α-cristobalite SiO<sub>2</sub> (101) with silanol number α<sub>OH</sub> = 4.9 nm⁻² (single silanols), C atom (in C6H16MoN3; bonded to N and 3 C) of the adsorbed product of the step O-Mo(NtBu)2(NMe2)* → O-Mo(NtBu)(NMe2)(NH)* + Me2C=CH2 (earlier: Mo(NtBu)2(NMe2)2 binds at O-H and loses NMe2 as HNMe2), coverage 0.61 per nm² by r²SCAN+rVV10 (remark: the product may have lower forms) -> C–N bond length 1.44 angstrom, bond length d(C-C) 1.53 angstrom, vertical offset Δz from the highest non-H atom of the pre-adsorption surface 2.8 angstrom
beta-gallia, C<sub>O</sub>-N<sub>O</sub>, charge -1, at a 3-fold site of O, C1 but nearly Cs symmetry by HSE06 at r²SCAN's lattice -> C–N bond length at the defect 1.550 angstrom
Ru(0001) surface with a 1/4 ML p(2×2) oxygen adlayer in hcp hollow sites, C atom (bonded to N and 3 C) of intact adsorbed tBuNH2, coverage 0.99 per nm² by r²SCAN+rVV10 -> C–N bond length 1.51 angstrom, shortest C-C bond distance 1.52 angstrom, max. C-C bond distance 1.53 angstrom, vertical offset Δz from the highest non-H atom of the pre-adsorption surface 2.3 angstrom
beta-Si3N4 in P63/m, C on N's site next to Ge on Si's site, charge +1, C1 symmetry by HSE06 at r²SCAN's lattice -> C–N bond length at the defect 1.646 angstrom
bixbyite indium sesquioxide, C<sub>O</sub>-N<sub>O</sub>, charge +3, C1 symmetry by HSE06 at r²SCAN's lattice -> C–N bond length at the defect 1.288 angstrom